Computed values

1. gaseous InF, name: indium monofluoride: binary-encounter-Bethe (BEB) theory on G0W0 levels//ωB97X-D3(BJ) (remark: not checked against measurements) 12 eV total electron ionisation (EI) cross-section 0.246 Å², 15 eV total electron ionisation (EI) cross-section 0.843 Å², 20 eV total electron ionisation (EI) cross-section 1.87 Å², 30 eV total electron ionisation (EI) cross-section 3.32 Å², 50 eV total electron ionisation (EI) cross-section 4.88 Å², 70 eV total electron ionisation (EI) cross-section 5.43 Å²
2. bixbyite indium(III) oxide, nearest-neighbor Al_In–Mo_In pair, charge +2, spin 1/2, on the In site with 6 O at a mean 2.18 Å and the In site with 6 O at a mean 2.19 Å, about C1 symmetry, nucleus: Al with 5 O at 1.83 to 1.97 Å, part of the defect, 3.53 Å from the atom with the most spin: hybrid DFT (HSE06) (remark: rough, as it's sensitive to the k-mesh; the isotropic part lacks core polarization) isotropic ²⁷Al HFCC 3.88 MHz, ²⁷Al dipolar hyperfine coupling b (A∥ = a_iso + 2b) 0.56 MHz
3. In-doped layered hexagonal GaN (16.7% of cation sites, layers held flat), 0% biaxial strain relative to the wurtzite phase's (0001) plane, one Ga₄₀In₈N₄₈ SQS cell: DFT (r2SCAN) (remark: not checked against measurements) ΔE relative to the wurtzite film 542.1 meV per formula unit
4. gaseous Si(OMe)3(acac), name: (acetylacetonato)trimethoxysilane: binary-encounter-Bethe (BEB) theory on Hartree-Fock orbitals with an ωB97M-V threshold (remark: not checked against measurements) 10 eV total electron ionisation (EI) cross-section 0.134 Å², 12 eV total electron ionisation (EI) cross-section 0.560 Å², 15 eV total electron ionisation (EI) cross-section 2.35 Å², 20 eV total electron ionisation (EI) cross-section 7.57 Å², 30 eV total electron ionisation (EI) cross-section 16.8 Å², 50 eV total electron ionisation (EI) cross-section 25.5 Å²
5. sphalerite-type ZnS(110) with a 2:1 mix of molecular and dissociated (SH + H) H₂S, totaling one molecule per surface Zn, band of the S-H stretch of weakly hydrogen-bonded SH bonded to three Zn (one mode per cell) at the reacting site after the step S-H* + HfCl4 → S-HfCl3* + HCl, A_cell = 1.2 nm²: DFT-PBEsol (remark: not checked against measurements; the product may have lower forms) IR intensity per cell with the field normal to the surface 23 km/mol
6. sphalerite zinc telluride, Pt_Zn center: hybrid DFT (HSE06) d_min(Pt–Te), q = +1 2.61 Å, off-center displacement of Pt (charge state +1) 0.16 Å, d_min(Pt–Te), q = 0 2.58 Å, off-center displacement of Pt (charge state 0) 0.22 Å, d_min(Pt–Te), q = -1 2.60 Å, off-center displacement of Pt (charge state -1) 0.10 Å
7. reaction SiHCl3* → SiCl3* + H* on Si-terminated MnP-type RhSi(011) (axes b < a < c) precovered with 3.8 CH2CHCH2 per nm², lateral cell area: 1.58 nm²: harmonic transition-state theory on optB88-vdW//rev-vdW-DF2 (remark: the same calculation in rev-vdW-DF2 missed its lab check on clean surfaces' barriers; the layer has a lower arrangement that the search missed; the layer rearranges into a higher form than its reference, and a lower one may exist; may be too fast, as any rise to the separated fragments isn't counted; further bonds break past the saddle) log10 of the rate constant of the forward reaction in s⁻¹ at 200 °C 8.2, log10 of the rate constant of the forward reaction in s⁻¹ at 300 °C 8.8, log10 of the rate constant of the forward reaction in s⁻¹ at 400 °C 9.3
8. second intermediate in the aqueous cleavage of the Si-C bond of SiF3-CF3 (a cluster model of a low-k film, as made or after a plasma) by F⁻, 3 further explicit waters, etchant at 1 mol/L, associative path; at this point: adduct: ωB97M-V/SMD//B3LYP-D4 Wiberg bond index of the Si–C bond to the leaving group 0.60, net atomic charge of the silicon centre from intrinsic atomic orbitals 1.86 e, charge of the departing C atom in the intrinsic atomic orbital basis 0.54 e, Wiberg bond index of the newly formed Si–O bond 0.37